[RPBE-D3//r2SCAN+rVV10] MoF6 adsorbed on aminated monoclinic HfO2(001), with 3.8 bridging NH2 and 3.8 bridging OH per nm², associative (non-dissociative) adsorption at 0.95 nm⁻² (remark: not checked against measurements; the surface is metastable, as it has a lower form; at best metastable, as a reacted form is lower in r2SCAN+rVV10): energy of adsorption, negative when adsorption is favorable = -0.54 eV
[harmonic transition-state theory on optB88-vdW//rev-vdW-DF2] the reaction C2H5* → CH3* + CH2* on Co/Si-terminated CoSi2(110) (remark: the same calculation in rev-vdW-DF2 missed its lab check on barriers): log10 of the forward rate coefficient in s⁻¹ at 200 °C = -2.7, log10 of the forward rate coefficient in s⁻¹ at 300 °C = 0.0, log10 of the forward rate coefficient in s⁻¹ at 400 °C = 1.9, lg(k_rev/s⁻¹) at 300 °C, site-normalised, unit coverages = -2.3
[rev-vdW-DF2] CH3NCH2 on Al-terminated theta-phase CuAl2(001) with a preadsorbed oxygen density of 13.7 × 10¹⁴ atoms/cm², periodic surface cell of 1.46 square nanometres (remark: the surface itself rearranges; the layer has a lower arrangement that the search missed; may include a further rebuilding of the surface): shortest C-Al distance (adsorbate C, surface Al) = 2.05 Å, shortest N-Al distance (adsorbate N, surface Al) = 1.99 Å, r_max(C–H), adsorbate-internal bonds = 1.11 Å, r_max(C–N), adsorbate-internal bonds = 1.52 Å
[PBEsol] hydroxylated hexagonal La2O3(0001), with 10.0 OH per nm², band of the bend of OH bonded to two La (the highest in wavenumber of 3 such; one mode per cell) at the reacting site before the step O-H* + HfCl4 → O-HfCl3* + HCl, 1.2 nm² cell (remark: such values missed their lab check in r2SCAN+rVV10; one of several forms of this termination): vibrational frequency in the harmonic approximation = 800 cm-1
[B3LYP-D4/C-PCM] second transition state in the aqueous cleavage of the Si-Si bond of Si(OH)3-Si(GeH3)3 (a cluster model of SiGe) by HF2⁻, 3 further explicit waters, etchant at 1 mol/L, associative path; at this point: Si-Si breaks (remark: the vibrations don't confirm a saddle): Si–Si(leaving group) distance = 2.979 Å, magnitude of the imaginary vibrational frequency = 28 cm-1
[PBEsol] monoclinic (P21/c) ZrO2 with Sn on 6.25% of the cation sites, clamped to the polar phase's (001) plane at 0% biaxial strain, in its own lowest orientation, one quasi-random Zr30Sn2O64 cell (remark: not checked against measurements): shortest cell edge in the pseudocubic setting = 5.048 Å, length of the middle pseudocubic axis = 5.263 Å, longest pseudocubic lattice constant = 5.282 Å
[binary-encounter-Bethe (BEB) theory on G0W0 levels//ωB97X-D3(BJ)] gaseous ZrO2, name: zirconium dioxide (remark: not checked against measurements): ionization rate constant Kiz for Maxwellian electrons at Te = 2 eV = 4e-16 m³/s, ionization rate constant Kiz for Maxwellian electrons at Te = 3 eV = 2.9e-15 m³/s, ionization rate constant Kiz for Maxwellian electrons at Te = 5 eV = 1.6e-14 m³/s, ionization rate constant Kiz for Maxwellian electrons at Te = 10 eV = 7.2e-14 m³/s
[LAK on r2SCAN geometries] a-InZnO (In:Zn = 5:1), In atom (bonded to 6 O; to 5 O without the defect; 2.80 Å from the defect) at interstitial H (charge +1; as a hydroxyl; nearest metals Zn at 2.5 Å, Zn at 2.5 Å, In at 2.7 Å, In at 2.7 Å and In at 2.8 Å) (remark: such values missed their lab check, which had only other elements; a learned potential made the glass): ¹¹⁵In nuclear quadrupole coupling constant (C_Q) = 176 MHz
[r2SCAN ΔSCF on r2SCAN+rVV10 geometries] bare C54-TiSi2(001), surface Ti atom (bonded to 7 Si, and to F of the adsorbate; level with the adsorbate-free surface's top heavy atom) beside reacted SF4 (split into S (on Si and Ti), 3 × F (on Ti) and F (on Si and Ti)), coverage 0.64 per nm² (remark: its lab check passed, but had no case like this; the thin slab distorts; the surface is metastable, as it has a lower form; other products may be lower): Ti 2p3/2 binding energy shift relative to the substrate peak = 0.52 eV, Ti 2p3/2 XPS shift due to initial-state effects, measured from the substrate's own peak = 0.93 eV, final-state contribution to the Ti 2p3/2 core-level shift relative to the substrate peak = -0.41 eV
[ωB97M-V/SMD//B3LYP-D4 with 12 explicit outer waters] [Co(C3H4N2)(H2O)5]³⁺(aq), octahedral, singlet, ligand bound by 1 ring N, protonated at ring N; ligand, in any protonation state: imidazole (remark: a species may have a lower form): total charge on the outer waters from IAO population analysis = 0.90 e
[LDA] zinc blende AlN with B on 8.33% of the cation sites and Gd on 8.33% of the cation sites, stress-free, one quasi-random Al40B4Gd4N48 cell (remark: not checked against measurements): a = 4.356 Å
[rev-vdW-DF2] elementary step Ta(NH)I3* → TaNI3* + H* on the N-terminated (10-11) surface of ε-phase TaN (remark: this method missed its lab check; a pose with a barely broken bond is lower; further bonds break past the saddle): energy barrier for the surface reaction from the adsorbed initial state = 1.18 eV